TiV2Rh [F-43m] was studied in r2SCAN, where its unscreened free-electron (Drude) plasma energy equals 4.19 eV, its lowest-energy plasmon equals 10.00 eV, its solar absorptance of an opaque sample equals 37 %, its daylight transmission at 10 nm thickness equals 11 % and its avg. Im ε_inter for λ from 800 to 2500 nm equals 49.
Within r2SCAN+rVV10, Ca4Ag3Bi8 [P-4m2] is found to have an unscreened free-electron (Drude) plasma energy of 4.31 eV, a smallest principal value of unscreened ħω_p of 2.73 eV, a lowest-energy plasmon of 12.66 eV, a Q_LSP (−ε′/ε″) at 633 nm of 1.4, a solar absorptance of an opaque sample of 31 % and a daylight transmission at 10 nm thickness of 53 %.
Within r2SCAN, AgBPd2Pt [P4/mmm] is found to have an unscreened free-electron (Drude) plasma energy of 2.72 eV, a smallest principal value of unscreened ħω_p of 2.37 eV, a lowest-energy plasmon of 13.66 eV, a Q_LSP (−ε′/ε″) at 633 nm of 0.35, a solar absorptance of an opaque sample of 38 % and a daylight transmission at 10 nm thickness of 20 %.
HfTi4Sn [P6/mmm] was studied in r2SCAN, where its unscreened free-electron (Drude) plasma energy equals 1.66 eV, its smallest principal value of unscreened ħω_p equals 1.50 eV, its lowest-energy plasmon equals 17.07 eV, its solar absorptance of an opaque sample equals 43 %, its daylight transmission at 10 nm thickness equals 17 % and its width of the energy range where the principal components of Re ε differ in sign equals 0.00 eV.
Within r2SCAN+rVV10, AsEu2I [R-3m] is found to have an unscreened free-electron (Drude) plasma energy of 0.76 eV, a smallest principal value of unscreened ħω_p of 0.63 eV, a lowest-energy plasmon of 11.71 eV, a solar absorptance of an opaque sample of 77 %, a daylight transmission at 10 nm thickness of 65 % and a width of the energy range where the principal components of Re ε differ in sign of 0.00 eV.
Co3FeTi4 [P4/mmm] was studied in r2SCAN, where its unscreened free-electron (Drude) plasma energy equals 4.43 eV, its lowest-energy plasmon equals 8.85 eV, its solar absorptance of an opaque sample equals 47 %, its daylight transmission at 10 nm thickness equals 18 %, its width of the energy range where the principal components of Re ε differ in sign equals 0.00 eV and its avg. Im ε_inter for λ from 800 to 2500 nm equals 14.
YZrGa4 [I-4m2] was studied in r2SCAN, where its unscreened free-electron (Drude) plasma energy equals 3.64 eV, its smallest principal value of unscreened ħω_p equals 2.84 eV, its lowest-energy plasmon equals 14.77 eV, its solar absorptance of an opaque sample equals 49 %, its daylight transmission at 10 nm thickness equals 24 % and its width of the energy range where the principal components of Re ε differ in sign equals 0.00 eV.
Within r2SCAN, Ti9Zn2Al [P4/mmm] is found to have an unscreened free-electron (Drude) plasma energy of 2.63 eV, a lowest-energy plasmon of 15.84 eV, a Q_LSP (−ε′/ε″) at 633 nm of 0.18, a solar absorptance of an opaque sample of 39 %, a daylight transmission at 10 nm thickness of 24 % and a width of the energy range where the principal components of Re ε differ in sign of 0.00 eV.
Cu3Ga4MgSr2 [P-4m2] was studied in r2SCAN, where its unscreened free-electron (Drude) plasma energy equals 5.52 eV, its smallest principal value of unscreened ħω_p equals 4.45 eV, its lowest-energy plasmon equals 12.50 eV, its Q_LSP (−ε′/ε″) at 633 nm equals 1.2, its solar absorptance of an opaque sample equals 28 % and its daylight transmission at 10 nm thickness equals 39 %.
OPb2Zr6 [P4/mnc] was studied in r2SCAN, where its unscreened free-electron (Drude) plasma energy equals 2.27 eV, its lowest-energy plasmon equals 15.65 eV, its solar absorptance of an opaque sample equals 43 %, its daylight transmission at 10 nm thickness equals 28 %, its width of the energy range where the principal components of Re ε differ in sign equals 0.00 eV and its avg. Im ε_inter for λ from 800 to 2500 nm equals 45.
Within r2SCAN, CCo6Mn2 [Fm-3m] is found to have an unscreened free-electron (Drude) plasma energy of 3.72 eV, a lowest-energy plasmon of 14.72 eV, a solar absorptance of an opaque sample of 41 %, a daylight transmission at 10 nm thickness of 20 % and an avg. Im ε_inter for λ from 800 to 2500 nm of 36.
Zr3NiRhAuZn3 [P-6] was studied in r2SCAN, where its unscreened free-electron (Drude) plasma energy equals 3.20 eV, its smallest principal value of unscreened ħω_p equals 2.55 eV, its lowest-energy plasmon equals 13.89 eV, its solar absorptance of an opaque sample equals 42 %, its daylight transmission at 10 nm thickness equals 16 % and its width of the energy range where the principal components of Re ε differ in sign equals 0.00 eV.
Within r2SCAN+rVV10, Y6Sb3As2Te [C2/m] is found to have an unscreened free-electron (Drude) plasma energy of 3.09 eV, a smallest principal value of unscreened ħω_p of 2.92 eV, a lowest-energy plasmon of 0.83 eV, a spectral width of the transmission window above the plasmon of 0.19 eV, a solar absorptance of an opaque sample of 63 % and a daylight transmission at 10 nm thickness of 38 %.
Ga8In6Mg [R-3] was studied in r2SCAN, where its unscreened free-electron (Drude) plasma energy equals 6.10 eV, its smallest principal value of unscreened ħω_p equals 5.92 eV, its lowest-energy plasmon equals 12.34 eV, its Q_LSP (−ε′/ε″) at 633 nm equals 1.5, its solar absorptance of an opaque sample equals 14 % and its daylight transmission at 10 nm thickness equals 10 %.
Within r2SCAN, AuPd2Sc2 [C2/c] is found to have an unscreened free-electron (Drude) plasma energy of 3.31 eV, a smallest principal value of unscreened ħω_p of 2.41 eV, a lowest-energy plasmon of 11.31 eV, a Q_LSP (−ε′/ε″) at 633 nm of 0.02, a solar absorptance of an opaque sample of 45 % and a daylight transmission at 10 nm thickness of 32 %.
HfNi2Zr2 [P4/mbm] was studied in r2SCAN, where its unscreened free-electron (Drude) plasma energy equals 2.68 eV, its smallest principal value of unscreened ħω_p equals 2.14 eV, its lowest-energy plasmon equals 14.95 eV, its Q_LSP (−ε′/ε″) at 633 nm equals 0.34, its solar absorptance of an opaque sample equals 38 % and its daylight transmission at 10 nm thickness equals 24 %.
ordered Zr1.5Ti0.5Pd [P4mm] was studied in r2SCAN, where its unscreened free-electron (Drude) plasma energy equals 4.12 eV, its smallest principal value of unscreened ħω_p equals 3.59 eV, its lowest-energy plasmon equals 12.41 eV, its Q_LSP (−ε′/ε″) at 633 nm equals 0.26, its solar absorptance of an opaque sample equals 38 % and its daylight transmission at 10 nm thickness equals 18 %.
Within r2SCAN, PbBi2O6 [P42/mnm] is found to have an unscreened free-electron (Drude) plasma energy of 1.88 eV, a smallest principal value of unscreened ħω_p of 1.65 eV, a lowest-energy plasmon of 17.35 eV, a solar absorptance of an opaque sample of 74 %, a daylight transmission at 10 nm thickness of 77 % and a width of the energy range where the principal components of Re ε differ in sign of 0.00 eV.
AgAl4 [Immm] was studied in r2SCAN, where its unscreened free-electron (Drude) plasma energy equals 9.89 eV, its smallest principal value of unscreened ħω_p equals 9.03 eV, its lowest-energy plasmon equals 15.45 eV, its Q_LSP (−ε′/ε″) at 633 nm equals 1.1, its solar absorptance of an opaque sample equals 15 % and its daylight transmission at 10 nm thickness equals 11 %.
Within r2SCAN, HfSiV [Pnma] is found to have an unscreened free-electron (Drude) plasma energy of 3.20 eV, a smallest principal value of unscreened ħω_p of 2.52 eV, a lowest-energy plasmon of 19.28 eV, a solar absorptance of an opaque sample of 46 %, a daylight transmission at 10 nm thickness of 24 % and a width of the energy range where the principal components of Re ε differ in sign of 0.00 eV.
Within r2SCAN, Mg5Ni [Pmma] is found to have an unscreened free-electron (Drude) plasma energy of 5.17 eV, a smallest principal value of unscreened ħω_p of 5.07 eV, a lowest-energy plasmon of 11.25 eV, a Q_LSP (−ε′/ε″) at 633 nm of 0.84, a solar absorptance of an opaque sample of 21 % and a daylight transmission at 10 nm thickness of 19 %.
Within r2SCAN, Nb6W5Al [Immm] is found to have an unscreened free-electron (Drude) plasma energy of 4.68 eV, a smallest principal value of unscreened ħω_p of 4.32 eV, a lowest-energy plasmon of 22.72 eV, a Q_LSP (−ε′/ε″) at 633 nm of 0.16, a solar absorptance of an opaque sample of 36 % and a daylight transmission at 10 nm thickness of 17 %.
N5NaTa3 [Cmcm] was studied in r2SCAN, where its unscreened free-electron (Drude) plasma energy equals 2.47 eV, its smallest principal value of unscreened ħω_p equals 2.40 eV, its lowest-energy plasmon equals 15.67 eV, its solar absorptance of an opaque sample equals 70 %, its daylight transmission at 10 nm thickness equals 71 % and its width of the energy range where the principal components of Re ε differ in sign equals 0.00 eV.
Au2BaInS4 [I222] was studied in r2SCAN+rVV10, where its unscreened free-electron (Drude) plasma energy equals 2.10 eV, its smallest principal value of unscreened ħω_p equals 1.92 eV, its lowest-energy plasmon equals 13.81 eV, its solar absorptance of an opaque sample equals 76 %, its daylight transmission at 10 nm thickness equals 79 % and its width of the energy range where the principal components of Re ε differ in sign equals 0.00 eV.